DFT results

compound, space group, system, method, remark, result
rutile SnO2, P42/mnm, "interstitial H, charge +1, no free-carrier scattering, 1e20 defects/cm³", PBEsol (partly with r2SCAN force constants) + T-matrix and Boltzmann transport, the same calculation in r2SCAN missed its lab check on dopants that give free carriers; the defect's scattering is probably a little low, "κ_L (⊥ c, 300 K) 29.3 W/(m K); κ_ph(300 K) along c 42.7 W/(m K)"
Si-N bond scission by aqueous H3PO4 in Si(NH2)F2-NHSiH3 (a model cluster for Si3N4), -, "3 additional explicit H₂O, etchant at 1 mol L⁻¹, associative reaction path", LC-ωPBE-D3(BJ)/SMD//B3LYP-D4, "this method missed its lab check; probably overstates the barrier, as another protonated group would leave first; ωB97M-V's Si-N barriers are far below those from measured etch rates", largest free energy barrier at 25 °C measured from the reactants or any preceding minimum 45.8 kJ mol⁻¹; log10(k_Eyring/s⁻¹) per bond at 25 °C with 1 mol/L etchant 4.8